Computed values

Task: estimate the DFT-LDA result for Fe incorporated on the Al sublattice (site 2 of 2) in orthorhombic ordered CoGa0.25Al0.75 in Pmmm (substituted fraction x = 1/12).
Answer: DOS near E_F (about ±0.4 eV) 0.553 states/eV per atom, electron spin polarization in an energy window around E_F 3.66 %, total magnetization of the cell 5.946 μB and maximum site-projected spin moment 2.978 μB

Q: What does HSE12 give for a (11-20)-oriented rhombohedral Ti2RhC surface in R-3m (5.9 Å thick)?
A: The DOS near E_F (about ±0.2 eV) is 0.279 states/eV per atom.

Q: What does HSE06 hybrid DFT give for P incorporated on the S sublattice (site 3 of 3) in rhombohedral Zn6S5Te in R3 (substituted fraction x = 1/20)?
A: The calculated largest E_g near the Fermi energy is 2.237 eV, the calculated energy of the lowest unoccupied state relative to the highest occupied state is 0.000 eV and the maximum site-projected spin moment is 0.239 μB.

Q: What does PBEsol+DMFT give for tetragonal MnNi2Ga3 in P4/mmm?
A: The largest long-lived d-shell local moment in the paramagnetic state is 2.874 μB and the highest instantaneous on-site magnetic moment of the d electrons is 3.202 μB.